## BeCd2Zn2S5 (Imm2)
HSE06 results
calculated band gap: 2.88 eV

## Ta2V (I4/mmm)
PET-OMAD-S (machine-learned potential) results
bulk modulus: 174 GPa

## intermetallic Nb2WMo (No. 47)
PET-OMAD-S (machine-learned potential) results
remark: without LO-TO splitting
highest zone-center phonon: 264 cm⁻¹

## F3 Li3 Mo1 O3 (No. 146)
PBE0-1/3 results
calculated smallest direct gap: 7.284 eV

## K2 Li1 Na1 S1 Se1 (No. 25), ε_biax = +1% in the (100) plane
r2SCAN results
lowest optical phonon at the zone centre (negative if imaginary): 70.66 cm⁻¹
mean electronic relative permittivity: 3.453
long-wavelength refractive index (mean over directions): 1.858

## Cd1 S2 Se1 Zn2 (No. 9)
HSE12 results
calculated band gap: 2.78 eV

## As1 Ga1 In2 P2 (No. 44)
r2SCAN+D3(BJ) results
remark: doubtful: it includes the strain energy of another functional's geometry
formation energy: -0.39 eV per atom

## 9R-BaRuO3 (No. 166), ε_[11-20] = -3.6%, uniaxial
LDA results
energy relative to the unstrained cell: 9.595 meV/atom
uniaxial stress, positive in tension: -6.717 GPa

## magnesium zinc selenide MgZn3Se4 (No. 115)
r2SCAN results
lowest optical phonon at the zone centre (negative if imaginary): 56.51 cm⁻¹
mean electronic relative permittivity: 5.772
long-wavelength refractive index (mean over directions): 2.402

## bismuth sulfide Bi2S3 (No. 11)
r2SCAN results
density: 5.817 g/cm³
mean distance to the nearest neighbour: 2.695 Å
lattice constant a: 7.420 Å
lattice constant b: 4.038 Å
lattice constant c: 9.807 Å
β of the conventional cell: 92.44 °
measured: Bi2S3 (bismuthinite, Pnma): density 6.78 g/cm³

## Pt1 S1 Se1 (No. 156), under 4 GPa pressure
r2SCAN+D3(BJ) results
volume: 17.9 Å³ per atom

## Ag3 F1 H2 (No. 139)
SevenNet-0 (machine-learned potential) results
formation energy: -0.07 eV per atom